First-principles data

the reaction CH2CCHCCH* → CH2CCHCC* + H* on Al-terminated NiAl(100) by harmonic transition-state theory on RPBE//rev-vdW-DF2 → decadic logarithm of the forward rate coefficient in s⁻¹ at 200 °C -0.6, decadic logarithm of the forward rate coefficient in s⁻¹ at 300 °C 1.9, decadic logarithm of the forward rate coefficient in s⁻¹ at 400 °C 3.7, log10 k_b (s⁻¹ per site, unit coverages) at 300 °C 5.7, base-10 logarithm of the reactive sticking coefficient at 300 °C 0.0
the reaction CO* → C* + O* on Si-terminated Mo3Si(110) precovered with 3.0 CO per nm², 1.35 nm² cell by harmonic transition-state theory on rev-vdW-DF2 (remark: this method missed its lab check on clean surfaces' barriers) → decadic logarithm of the forward rate coefficient in s⁻¹ at 200 °C -7.0, decadic logarithm of the forward rate coefficient in s⁻¹ at 300 °C -3.7, decadic logarithm of the forward rate coefficient in s⁻¹ at 400 °C -1.4, log10 k_b (s⁻¹ per site, unit coverages) at 300 °C 1.5
Langmuir–Hinshelwood step Ru(CO)5* + O* → Ru(CO)4* + CO2* on the (0001) surface of Ru precovered with 5.0 O per nm², 1.59 nm² cell by harmonic transition-state theory on rev-vdW-DF2 (remark: this method missed its lab check on clean surfaces' barriers; a ligand is bound by another atom than usual; an adsorbed state may be short-lived; the barrier may be far too high, as the path may not begin at the reactant's lowest pose; may be too fast, as any rise to the separated fragments isn't counted) → log10 of the forward reaction rate per site in s⁻¹ at unit coverages and 200 °C -11.3, log10 of the forward reaction rate per site in s⁻¹ at unit coverages and 300 °C -6.9, log10 of the forward reaction rate per site in s⁻¹ at unit coverages and 400 °C -3.8
the reaction H2* → 2 H* on Mo(321) precovered with 7.2 Br per nm², 1.11 nm² cell by harmonic transition-state theory on r2SCAN+rVV10//rev-vdW-DF2 (remark: the same calculation in rev-vdW-DF2 missed its lab check on clean surfaces' barriers) → decadic logarithm of the forward rate coefficient in s⁻¹ at 200 °C 12.9, decadic logarithm of the forward rate coefficient in s⁻¹ at 300 °C 12.9, decadic logarithm of the forward rate coefficient in s⁻¹ at 400 °C 12.9, log10 k_b (s⁻¹ per site, unit coverages) at 300 °C 1.4, log10 of the unblocked reaction probability per gas-surface encounter at 300 °C (no blocking by the layer) -0.1
the reaction SiCl3I* → SiCl2I* + Cl* on Si/Ti-terminated C54-TiSi2(131) (axes a < b < c) by harmonic transition-state theory on optB88-vdW//rev-vdW-DF2 (remark: the same calculation in rev-vdW-DF2 missed its lab check on barriers; an adsorbate has partly split; it probably has a faster way to split; further bonds break past the saddle) → decadic logarithm of the forward rate coefficient in s⁻¹ at 200 °C 10.6, decadic logarithm of the forward rate coefficient in s⁻¹ at 300 °C 11.0, decadic logarithm of the forward rate coefficient in s⁻¹ at 400 °C 11.2
dissociation of adsorbed HCN into adsorbed CH and N on Mo/Si-terminated tetragonal MoSi2(110) by harmonic transition-state theory on RPBE//rev-vdW-DF2 → decadic logarithm of the forward rate coefficient in s⁻¹ at 200 °C -0.7, decadic logarithm of the forward rate coefficient in s⁻¹ at 300 °C 1.8, decadic logarithm of the forward rate coefficient in s⁻¹ at 400 °C 3.6, log10 k_b (s⁻¹ per site, unit coverages) at 300 °C -8.2, base-10 logarithm of the reactive sticking coefficient at 300 °C -3.2
IrH(PF3)4(a) → IrH(PF3)3(a) + PF3(a) on oxygen-precovered iridium (111) at 5.0 O nm⁻², 1.61 nm² cell by harmonic transition-state theory on RPBE//rev-vdW-DF2 (remark: the saddle is mainly another motion than the bond's breaking; may be too fast, as any rise to the separated fragments isn't counted; the reactant is unbound in this method, so this means little) → decadic logarithm of the forward rate coefficient in s⁻¹ at 200 °C -9.9, decadic logarithm of the forward rate coefficient in s⁻¹ at 300 °C -6.3, decadic logarithm of the forward rate coefficient in s⁻¹ at 400 °C -3.7
formation of Al(CH3CH(CH2)CH3)(Cp)* and CH3CH(CH2)CH3* from Al(CH3CH(CH2)CH3)2(Cp)* on IrAl(110) terminated by both Al and Ir atoms by harmonic transition-state theory on rev-vdW-DF2 (remark: this method missed its lab check on barriers; an adsorbate's ring lies on the surface, and has nearly left its metal) → decadic logarithm of the forward rate coefficient in s⁻¹ at 200 °C 8.6, decadic logarithm of the forward rate coefficient in s⁻¹ at 300 °C 9.4, decadic logarithm of the forward rate coefficient in s⁻¹ at 400 °C 10.0, log10 k_b (s⁻¹ per site, unit coverages) at 300 °C 5.3
the reaction AlH3(N(CH3)3)* → AlH2(N(CH3)3)* + H* on Al/Rh-terminated RhAl(110) precovered with 3.0 PF3 per nm², 1.01 nm² cell by harmonic transition-state theory on optB88-vdW//rev-vdW-DF2 (remark: the same calculation in rev-vdW-DF2 missed its lab check on clean surfaces' barriers; may be too fast, as any rise to the separated fragments isn't counted) → decadic logarithm of the forward rate coefficient in s⁻¹ at 200 °C 12.7, decadic logarithm of the forward rate coefficient in s⁻¹ at 300 °C 12.7, decadic logarithm of the forward rate coefficient in s⁻¹ at 400 °C 12.8, log10 of the unblocked reaction probability per gas-surface encounter at 300 °C (no blocking by the layer) 0.0
the reaction SiHCl3* → SiCl3* + H* on Ru/Si-terminated CsCl-type RuSi(110) precovered with 16.5 Ru per nm², 0.97 nm² cell by harmonic transition-state theory on optB88-vdW//rev-vdW-DF2 (remark: the same calculation in rev-vdW-DF2 missed its lab check on clean surfaces' barriers; the program warned about an electronic state; an adsorbed state may be short-lived; it may split as it lands; the saddle is mainly another motion than the bond's breaking; may be too fast, as any rise to the separated fragments isn't counted) → decadic logarithm of the forward rate coefficient in s⁻¹ at 200 °C 11.1, decadic logarithm of the forward rate coefficient in s⁻¹ at 300 °C 11.4, decadic logarithm of the forward rate coefficient in s⁻¹ at 400 °C 11.5
reaction Rh(acac)(cod)* → Rh(cyclo[CH2CH2CHCHCH2CHCHCH])(acac)* + H* on Rh(111) precovered with 4.5 C2H5 per nm², 1.57 nm² cell, acac: acetylacetonate, cod: 1,5-cyclooctadiene by harmonic transition-state theory on r2SCAN+rVV10//rev-vdW-DF2 (remark: the same calculation in rev-vdW-DF2 missed its lab check on clean surfaces' barriers; the slab's lower magnetic state isn't used; may be too fast, as any rise to the separated fragments isn't counted) → decadic logarithm of the forward rate coefficient in s⁻¹ at 200 °C 6.0, decadic logarithm of the forward rate coefficient in s⁻¹ at 300 °C 7.2, decadic logarithm of the forward rate coefficient in s⁻¹ at 400 °C 8.0
the reaction Al(CH3CH(CH2)CH3)F2* → AlF2* + CH3CH(CH2)CH3* on Al/Ru-terminated RuAl(110) by harmonic transition-state theory on r2SCAN+rVV10//rev-vdW-DF2 (remark: the same calculation in rev-vdW-DF2 missed its lab check on barriers; the slab's lower magnetic state isn't used) → decadic logarithm of the forward rate coefficient in s⁻¹ at 200 °C 11.7, decadic logarithm of the forward rate coefficient in s⁻¹ at 300 °C 11.9, decadic logarithm of the forward rate coefficient in s⁻¹ at 400 °C 12.0, log10 k_b (s⁻¹ per site, unit coverages) at 300 °C 9.1, base-10 logarithm of the reactive sticking coefficient at 300 °C 0.0
reaction Al(CH3CH(CH2)CH3)Cl2* → Al(CH3CH(CH2)CH3)Cl* + Cl* on Al/Cu-terminated η2-CuAl(001) (axes b < c < a) by harmonic transition-state theory on rev-vdW-DF2 (remark: this method missed its lab check on barriers) → decadic logarithm of the forward rate coefficient in s⁻¹ at 200 °C 6.9, decadic logarithm of the forward rate coefficient in s⁻¹ at 300 °C 8.0, decadic logarithm of the forward rate coefficient in s⁻¹ at 400 °C 8.8, log10 k_b (s⁻¹ per site, unit coverages) at 300 °C 9.5, base-10 logarithm of the reactive sticking coefficient at 300 °C 0.0
reaction Zr(CH3O)(MeCp)2(CH3)* → Zr(CH3O)(MeCp)2(CH2)* + H* on Si-terminated ZrSi2(021) (axes c < a < b) by harmonic transition-state theory on optB88-vdW//rev-vdW-DF2 (remark: the same calculation in rev-vdW-DF2 missed its lab check on barriers) → decadic logarithm of the forward rate coefficient in s⁻¹ at 200 °C 6.3, decadic logarithm of the forward rate coefficient in s⁻¹ at 300 °C 7.4, decadic logarithm of the forward rate coefficient in s⁻¹ at 400 °C 8.3, log10 k_b (s⁻¹ per site, unit coverages) at 300 °C -0.9, base-10 logarithm of the reactive sticking coefficient at 300 °C -0.1
elementary step SiH3Cl* → SiH2Cl* + H* on the Si-terminated (111) surface of NiSi2 at a preadsorbed Si coverage of 15.6 nm⁻², 1.15 nm² cell by harmonic transition-state theory on r2SCAN+rVV10//rev-vdW-DF2 (remark: the same calculation in rev-vdW-DF2 missed its lab check on clean surfaces' barriers) → decadic logarithm of the forward rate coefficient in s⁻¹ at 200 °C 3.5, decadic logarithm of the forward rate coefficient in s⁻¹ at 300 °C 4.8, decadic logarithm of the forward rate coefficient in s⁻¹ at 400 °C 5.8, base-10 logarithm of the reactive sticking coefficient at 300 °C -7.8
reaction AlCpI* → Al(Cp)* + I* on Al-terminated D023-ZrAl3(110) by harmonic transition-state theory on r2SCAN+rVV10//rev-vdW-DF2 (remark: the same calculation in rev-vdW-DF2 missed its lab check on barriers) → decadic logarithm of the forward rate coefficient in s⁻¹ at 200 °C 12.2, decadic logarithm of the forward rate coefficient in s⁻¹ at 300 °C 12.3, decadic logarithm of the forward rate coefficient in s⁻¹ at 400 °C 12.3, log10 k_b (s⁻¹ per site, unit coverages) at 300 °C 10.3
elementary step Pt(acac)2* + O* → Pt(acac)* + CH3C(O)2CHC(CH3)O* (acac = acetylacetonate) on Pt(111), acac: acetylacetonate by harmonic transition-state theory on r2SCAN+rVV10//rev-vdW-DF2 (remark: the same calculation in rev-vdW-DF2 missed its lab check on barriers; the saddle is only one stage's, and another may be higher; DFT didn't follow the whole path) → log10 of the forward reaction rate per site in s⁻¹ at unit coverages and 200 °C -6.2, log10 of the forward reaction rate per site in s⁻¹ at unit coverages and 300 °C -3.1, log10 of the forward reaction rate per site in s⁻¹ at unit coverages and 400 °C -0.9, log10 k_b (s⁻¹ per site, unit coverages) at 300 °C 3.2
reaction Cu(P(CH3)3)(acac)* → Cu(P(CH3)3)* + acac* on Al-terminated θ-CuAl2(001) precovered with 8.2 O per nm², 1.83 nm² cell, acac: acetylacetonate by harmonic transition-state theory on RPBE//rev-vdW-DF2 (remark: the surface itself rearranges; the layer rearranges into a lower form than its reference; it may split as it lands; the layer has a lower arrangement that the search missed; the saddle has no imaginary mode on a rigid slab; counts from the reactant's rearranged layer; the search may have missed a lower arrangement of the layer; the saddle is mainly another motion than the bond's breaking) → decadic logarithm of the forward rate coefficient in s⁻¹ at 200 °C 11.4, decadic logarithm of the forward rate coefficient in s⁻¹ at 300 °C 11.5, decadic logarithm of the forward rate coefficient in s⁻¹ at 400 °C 11.6
the reaction TiBr4* + H* → TiBr3* + HBr* on Al-terminated γ-TiAl(110) precovered with 8.8 H per nm², 1.37 nm² cell by harmonic transition-state theory on optB88-vdW//rev-vdW-DF2 (remark: the same calculation in rev-vdW-DF2 missed its lab check on clean surfaces' barriers; the layer rearranges into a higher form than its reference, and a lower one may exist; the path's real top is probably higher; only an estimate, as no saddle converged; may be too fast, as any rise to the separated fragments isn't counted) → log10 of the forward reaction rate per site in s⁻¹ at unit coverages and 200 °C -12.9, log10 of the forward reaction rate per site in s⁻¹ at unit coverages and 300 °C -8.2, log10 of the forward reaction rate per site in s⁻¹ at unit coverages and 400 °C -4.9
dissociation of adsorbed SiCl2OH into adsorbed SiCl2 and OH on the Si-terminated Mo5Si3(110) surface by harmonic transition-state theory on r2SCAN+rVV10//rev-vdW-DF2 (remark: the same calculation in rev-vdW-DF2 missed its lab check on barriers) → decadic logarithm of the forward rate coefficient in s⁻¹ at 200 °C 6.6, decadic logarithm of the forward rate coefficient in s⁻¹ at 300 °C 7.7, decadic logarithm of the forward rate coefficient in s⁻¹ at 400 °C 8.6, log10 k_b (s⁻¹ per site, unit coverages) at 300 °C 8.3
bond scission Si2H6* → SiH3SiH2* + H* on Ni/Si-terminated NiSi(111) bearing 1.9 coadsorbed dimethylaminopropoxide (dmap) per nm², 1.54 nm² cell, dmap: 1-dimethylamino-2-propoxide by harmonic transition-state theory on RPBE//rev-vdW-DF2 (remark: an adsorbed state may be short-lived; the layer has a lower arrangement that the search missed; the surface itself rearranges; the reactant is unbound in this method, so this means little) → decadic logarithm of the forward rate coefficient in s⁻¹ at 200 °C 12.8, decadic logarithm of the forward rate coefficient in s⁻¹ at 300 °C 12.9, decadic logarithm of the forward rate coefficient in s⁻¹ at 400 °C 12.9
the reaction Ti(N(CH3)2)2(NH3)Cl2* → Ti(N(CH3)2)2(NH2)Cl2* + H* on N/Ti-terminated TiN(100) by harmonic transition-state theory on RPBE//rev-vdW-DF2 → decadic logarithm of the forward rate coefficient in s⁻¹ at 200 °C -1.7, decadic logarithm of the forward rate coefficient in s⁻¹ at 300 °C 0.7, decadic logarithm of the forward rate coefficient in s⁻¹ at 400 °C 2.4, log10 k_b (s⁻¹ per site, unit coverages) at 300 °C 3.8
reaction CoCp(CO)2* → CoCp(CO)* + CO* on Si-terminated CoSi2(111) precovered with 6.1 I per nm², 1.49 nm² cell by harmonic transition-state theory on r2SCAN+rVV10//rev-vdW-DF2 (remark: the same calculation in rev-vdW-DF2 missed its lab check on clean surfaces' barriers; the layer rearranges into a higher form than its reference, and a lower one may exist; the search may have missed a lower arrangement of the layer; may be too fast, as any rise to the separated fragments isn't counted) → decadic logarithm of the forward rate coefficient in s⁻¹ at 200 °C 2.5, decadic logarithm of the forward rate coefficient in s⁻¹ at 300 °C 3.7, decadic logarithm of the forward rate coefficient in s⁻¹ at 400 °C 4.6, log10 of the unblocked reaction probability per gas-surface encounter at 300 °C (no blocking by the layer) -8.5
SiCl2OCH(CH3)2(a) → SiClOCH(CH3)2(a) + Cl(a) on Ti5Si3(0001)-Si/Ti by harmonic transition-state theory on optB88-vdW//rev-vdW-DF2 (remark: the same calculation in rev-vdW-DF2 missed its lab check on barriers; the program warned about an electronic state; further bonds break past the saddle) → decadic logarithm of the forward rate coefficient in s⁻¹ at 200 °C 3.8, decadic logarithm of the forward rate coefficient in s⁻¹ at 300 °C 5.4, decadic logarithm of the forward rate coefficient in s⁻¹ at 400 °C 6.6, log10 k_b (s⁻¹ per site, unit coverages) at 300 °C -6.5